Calculated properties

GaCu2LaSi (#129) by r2SCAN meta-GGA → width of hyperbolic range 0.00 eV, mean interband ε2 from 800 to 2500 nm 25
BiLaF6 (#38) by r2SCAN meta-GGA → field gradient Vzz (La) 9.71 ×10²¹ V/m², field gradient's asymmetry (La) 0.47, quadrupole coupling size (La) 48.4 MHz, highest NQR line (La) 10.1 MHz, field gradient Vzz (Bi) -8.14 ×10²¹ V/m², field gradient's asymmetry (Bi) 0.34
Sn2SrSe4 (#23) by r2SCAN+rVV10 → electron mass (along a) 0.19 m_e, electron mass (along b) 0.37 m_e, electron mass (along c) 1.5 m_e
C12H17NO4S (#4) by r2SCAN+rVV10 → electrons per atom (filled shells, N 2p) 3.6, band centre from the valence band top (filled shells, N 2p) -4.58 eV, electrons per atom (filled shells, S 3p) 1.6, band centre from the valence band top (filled shells, S 3p) -7.02 eV